Computed values

Compound, System, Method, Theoretical maximum gap around the Fermi energy [eV], Theoretical energy separation between the highest filled and lowest empty states [eV]
γ-PbGe4O9, "neutral V(O) defect (site 5 of 5), 28 atoms/cell", DD-RSH-CAM, 4.899, 4.899
triclinic CaGe2O5, "Pt(Ca) defect, 1 out of 4", rSCAN, 1.298, 1.298